DFT results

We ran PBEsol on C11b tungsten disilicide ([100] axis strained by -2.25%, remaining dimensions unchanged) and found that its DOS within ~0.2 eV of E_F is 0.099 states/eV per atom. When orthorhombic TlGaPAs (space group Pmm2, #25) is calculated with LDA, the lowest zone-center optical phonon frequency (negative if imaginary) is 46.95 cm⁻¹. We ran PBE on InGaAsBi (space group Pmm2) (+2.4% biaxial strain in the (100) plane) and found that its DOS within ~0.2 eV of E_F is 0.188 states/eV per atom, its strain energy E_s is 7.106 meV/atom and its half-trace of the in-plane stress tensor (compression negative) is 1.379 GPa. When rhombohedral SnSi6Ge7 (space group R3m, #160) is calculated with PET-MAD-S 1.6 (machine-learned potential), the average volume per atom is 22.4 A^3/atom.